First-principles data

1. monoclinic HZO (HfZrO₄) (space group Pc), Sr substituting for Hf paired with Y substituting for Zr (Sr_Hf–Y_Zr), alloy in an ordered configuration: PBE0 (remark: the host may rearrange around Sr_Hf–Y_Zr(0); the host may rearrange around Sr_Hf(+1)) binding energy for (Sr_Hf–Y_Zr)⁰ from Sr_Hf⁺ + Y_Zr⁻ (energy cost of separating the pair) 0.23 eV
2. diamond cubic Si (space group Fd-3m), Se on Si's site next to interstitial F: HSE06 binding energy for (Se_Si–Fᵢ)⁺ from Se_Si⁰ + Fᵢ⁺ (energy cost of separating the pair) 1.57 eV, binding energy for (Se_Si–Fᵢ)⁰ from Se_Si⁺ + Fᵢ⁻ (energy cost of separating the pair) 1.19 eV